First-principles data

crystal & system & functional & remark & result \\
\hline
H-terminated Si(001)-(2×1) with nonrebonded SB steps & reaction Si3H8(g) + H* → Si2H5* + SiH4(g) (exchange with a surface group; the molecule's Si atom gives one of its own H atoms to the leaving group, and takes the surface's) at a surface Si atom at a step's edge, A = 4.73 nm² per surface cell & rev-vdW-DF2//r2SCAN+rVV10 & not checked against measurements & adsorption energy before reaction (negative if bound) -0.40 eV; reaction energy (from the separated reactants to the separated products) -0.22 eV; reaction energy (from the separated reactants to the adsorbed products, before desorption) -0.39 eV; desorption energy of the gaseous product 0.17 eV \\
SiO2(101) surface in the α-cristobalite phase with a silanol number of 4.9 OH/nm² (single silanols) & etch step (*O)2SiF2 + HBr(g) → (*O)SiBrF2 + *OH (HBr breaking the Si-O back bond; once the site has reacted with 1 HF), simulation cell of 1.63 nm² & HSE06-D3(BJ)//r2SCAN+rVV10 with a ωB97M-V cluster correction & not checked against measurements & adsorption energy before reaction (negative if bound) -0.44 eV; reaction energy (from the separated reactants to the product) 0.27 eV \\